InGa3AlAs2Sb3 (space group Cm) by r2SCAN+rVV10 -> atomic volume 27.1 Å3/atom
ordered Mg0.5Zn0.5Se0.25Te0.75 (space group P-4m2) by HSE06 -> atomic volume 29.7 Å3/atom
Co1 Cu1 Ti1 (space group Cmcm) by HSE06 -> computed bandgap 0.00 eV
Ag2ZnSnS4 (space group I-4), at 4 GPa by r²SCAN -> atomic volume 21.7 Å3/atom
ordered In0.25Al0.75N (space group Amm2), +3% (001) biaxial strain, out-of-plane dimension fixed by HSE12 -> computed minimum direct band gap 3.283 eV
Ba2 Cd1 S4 Sr1 (space group Cmmm) by evGW0@r2SCAN -> computed bandgap 2.74 eV
Co1 Mn1 S2 (space group P-4m2) by rVV10 -> frequency of the lowest Γ-point optical mode (negative values denote imaginary frequencies) 225.8 cm-1
Hf2GaBi3 (space group P-4m2), -4.5% biaxial strain in the (001) plane by PET-MAD-S 1.6 (machine-learned potential) (remark: without LO-TO splitting) -> highest optical phonon frequency at Γ 210 cm-1